Computed values

| Compound | Space group | System | Functional | Remark | Result |
|---|---|---|---|---|---|
| ordered Ge₀.₃Si₀.₇ | Cm | biaxially strained by -2% in the (100) plane | GFN1-xTB (tight binding) | - | mean atomic volume 22 Å³/atom |
| Li₆TeO₆ | R3̄ | - | GGA-PBE | without LO-TO splitting | maximum zone-center phonon frequency (no LO-TO splitting) 682 1/cm |